Q: What does r²SCAN give for the (001) face of FeB-type HfB (No. 62)?
A: The WF is 3.4 eV.